The neutral selenium vacancy (4-fold site) in a sheet of Bi2OSe2 (calculated in a cell of 20 atoms) was studied in DFT-PBE, where its out-of-plane distance between the outermost atoms equals 12.50 Å, its average nearest-neighbor outward relaxation at the defect site equals 0.011 Å and its maximum host-atom displacement equals 0.805 Å.
Within PBE0@PBE, hexagonal CsCdBr3(10-10) surface (film thickness 13.2 Å) is found to have an E_vac − E_CBM of 2.02 eV.
Within DFT-PBEsol, Ir2PdNiSi4 (iridium palladium nickel silicide) (Pm, No. 6) is found to have a ΔEf of -0.68 eV atom⁻¹.
orthorhombic ZnSiN2 (Pna21) was studied in HSE06@PBE, where its calculated direct gap Eg,dir equals 5.197 eV.
The (010) surface of Ga2AlAs3 (Imm2) (12.2 Å film) was studied in DFT-PBE, where its E_vac − E_VBM equals 5.10 eV.
hexagonal MoP was studied in DFT-PBEsol, where its ΔEf equals -0.76 eV atom⁻¹.
ZrSnSe4 (zirconium tin selenide) (P2/m, No. 10) was studied in PBE+D3(BJ), where its length of lattice vector a equals 5.965 Å, its b-axis lattice constant equals 3.764 Å, its lattice parameter c equals 6.697 Å, its mass density equals 5.810 g/cm³, its ⟨dNN⟩ equals 2.694 Å and its lattice parameter β (conventional cell) equals 92.16 °.
Within DFT-PBE, K substituting for Sr in SrCeO3 (P3m1) (1 in 6) (remark: doubtful) is found to have a total magnetic moment per cell of 0.379 Bohr magnetons and a largest local spin magnetic moment μ_spin of 0.047 Bohr magnetons.